Computed values

Within r2SCAN+rVV10 with HSE06 band edges, an orthorhombic Ag3Sn(100)/orthorhombic AlInN2(100) [wurtzite (11-20)] stack (remark: this method failed a lab check: a barrier's change between two metals on one substrate) is found to have a Schottky barrier height for electrons of 0.862 eV and a Schottky barrier height for holes of 1.65 eV.
Within r2SCAN+rVV10 with HSE06 band edges, a tetragonal TiH2(101)/triclinic HfZrO4(110) [baddeleyite (110)] stack (remark: this method failed a lab check: a barrier's change between two metals on one substrate) is found to have a Schottky barrier height for electrons of 1.36 eV and a Schottky barrier height for holes of 4.01 eV.
Within r2SCAN+rVV10 with HSE06 band edges, a L10 MnPt(110)/rhombohedral RbLuSe2(0001) stack (remark: this method failed a lab check: a barrier's change between two metals on one substrate) is found to have a Schottky barrier height for electrons of 2.65 eV and a Schottky barrier height for holes of 0.00312 eV.
the interface between Sn(100) and TiO2(001) (anatase type) was studied in r2SCAN+rVV10 with HSE06 band edges, where its Schottky barrier height for electrons equals 0.0303 eV.
Within r2SCAN+rVV10 with HSE06 band edges, Im-3m Ta(110) on Cm InGa3N4(010) [wurtzite (11-20)] (remark: this method failed a lab check: a barrier's change between two metals on one substrate) is found to have a Schottky barrier height for electrons of 0.267 eV and a Schottky barrier height for holes of 1.92 eV.
Within r2SCAN+rVV10 with HSE06 band edges, Fm-3m Au(100) on P-3m1 SrZn2P2(0001) (remark: this method failed a lab check: a barrier's change between two metals on one substrate) is found to have a Schottky barrier height for electrons of 0.822 eV and a Schottky barrier height for holes of 0.623 eV.
Fm-3m LaBi(100) on Fm-3m LuN(100) was studied in r2SCAN+rVV10 with HSE06 band edges (remark: this method failed a lab check: a barrier's change between two metals on one substrate), where its Schottky barrier height for electrons equals 0.00947 eV and its Schottky barrier height for holes equals 1.05 eV.
Within r2SCAN+rVV10 with HSE06 band edges, a cubic PtSn2(110)/stannite Cu2CdGeTe4(001) stack (remark: this method failed a lab check: a barrier's change between two metals on one substrate) is found to have a Schottky barrier height for electrons of 0.216 eV and a Schottky barrier height for holes of 0.309 eV.
Within r2SCAN+rVV10 with HSE06 band edges, a cubic Ca(111)/rhombohedral KLaTe2(0001) stack, coincidence cell 2 (remark: this method failed a lab check: a barrier's change between two metals on one substrate) is found to have a Schottky barrier height for electrons of 1.51 eV and a Schottky barrier height for holes of 0.447 eV.
an orthorhombic Pt2Ge3(100)/hexagonal CdS(10-10) stack was studied in r2SCAN+rVV10 with HSE06 band edges (remark: this method failed a lab check: a barrier's change between two metals on one substrate), where its Schottky barrier height for electrons equals 0.216 eV and its Schottky barrier height for holes equals 1.98 eV.
monolayer SnS on TiSe2 was studied in r2SCAN+rVV10 with HSE06 band edges (remark: this method failed a lab check: a barrier's change between two contacts, against spectra), where its Schottky barrier height for electrons equals 1.85 eV and its Schottky barrier height for holes equals 0.283 eV.
Within r2SCAN+rVV10 with HSE06 band edges, a tetragonal Sn(100)/cubic SiGe(110) stack (remark: this method failed a lab check: a barrier's change between two metals on one substrate) is found to have a Schottky barrier height for electrons of 0.843 eV and a Schottky barrier height for holes of 0.166 eV.
a bcc Nb(110)/SiO2(110) (I-42d) stack, coincidence cell 4 was studied in r2SCAN+rVV10 with HSE06 band edges (remark: this method failed a lab check: a barrier's change between two metals on one substrate), where its Schottky barrier height for electrons equals 2.86 eV and its Schottky barrier height for holes equals 4.96 eV.
a cubic NiAl(110)/rhombohedral BiFeO3(11-20) stack was studied in r2SCAN+rVV10 with HSE06 band edges (remark: this method failed a lab check: a barrier's change between two metals on one substrate), where its Schottky barrier height for electrons equals 1.50 eV and its Schottky barrier height for holes equals 1.88 eV.
a fcc Au(110)/tetragonal Ga2AsP(100) [zincblende (110)] stack was studied in r2SCAN+rVV10 with HSE06 band edges (remark: this method failed a lab check: a barrier's change between two metals on one substrate), where its Schottky barrier height for electrons equals 1.07 eV and its Schottky barrier height for holes equals 0.688 eV.
Within r2SCAN+rVV10 with HSE06 band edges, Pnma PtGe(101) on F-43m YPtSb(110) (remark: this method failed a lab check: a barrier's change between two metals on one substrate) is found to have a Schottky barrier height for electrons of 0.720 eV and a Schottky barrier height for holes of -0.0772 eV.
a bcc Nb(100)/orthorhombic Ca2SnO4(101) stack was studied in r2SCAN+rVV10 with HSE06 band edges (remark: this method failed a lab check: a barrier's change between two metals on one substrate), where its Schottky barrier height for electrons equals 0.738 eV and its Schottky barrier height for holes equals 3.74 eV.
an anti-ThCr2Si2-type Gd2BiO2(001)/cubic ZnGa2O4(100) stack was studied in r2SCAN+rVV10 with HSE06 band edges (remark: this method failed a lab check: a barrier's change between two metals on one substrate; 4f levels left out), where its Schottky barrier height for electrons equals 0.215 eV and its Schottky barrier height for holes equals 4.20 eV.
Within r2SCAN+rVV10 with HSE06 band edges, Immm Nb3B4(001) on I4/mcm Ba3SiO5(001) (remark: this method failed a lab check: a barrier's change between two metals on one substrate) is found to have a Schottky barrier height for electrons of 2.40 eV and a Schottky barrier height for holes of 2.54 eV.
a NaCl-type HoAs(100)/trigonal Te(10-10) stack, coincidence cell 2 was studied in r2SCAN+rVV10 with HSE06 band edges (remark: this method failed a lab check: a barrier's change between two metals on one substrate; 4f levels left out), where its Schottky barrier height for electrons equals 0.208 eV and its Schottky barrier height for holes equals 0.203 eV.
a tetragonal Ir3Si(110)/cubic AlAs(110) stack was studied in r2SCAN+rVV10 with HSE06 band edges (remark: this method failed a lab check: a barrier's change between two metals on one substrate), where its Schottky barrier height for electrons equals 1.14 eV and its Schottky barrier height for holes equals 0.842 eV.
Within r2SCAN+rVV10 with HSE06 band edges, a tetragonal TiGa3(101)/tetragonal LaOF(101) stack (remark: this method failed a lab check: a barrier's change between two metals on one substrate) is found to have a Schottky barrier height for electrons of 2.92 eV and a Schottky barrier height for holes of 3.47 eV.
Within r2SCAN with HSE06 band edges, La on an AlGaAs2(001) substrate (remark: this method failed a lab check: a barrier's change between two contacts on one III–V crystal; this method failed a lab check: a barrier's change between two nitrides or other such compounds on Si or Ge) is found to have a Schottky barrier height for electrons of 0.342 eV and a Schottky barrier height for holes of 1.40 eV.
a rock-salt InTe(100)/tetragonal AlInP2(100) [zincblende (110)] stack was studied in r2SCAN+rVV10 with HSE06 band edges (remark: this method failed a lab check: a barrier's change between two metals on one substrate), where its Schottky barrier height for electrons equals 1.06 eV and its Schottky barrier height for holes equals 1.13 eV.